Computed values

| crystal | space group | system | theory | net spin moment of the cell [μB] | largest spin moment on one atom [μB] |
|---|---|---|---|---|---|
| RbCaVCl6 | P312 | neutral vanadium interstitial, 27-atom host supercell | DFT-r2SCAN | 11 | 2.639 |
| Nb2Sb12Te21 | R-3 | far configuration | DFT-HSE06 | 4 | 1.507 |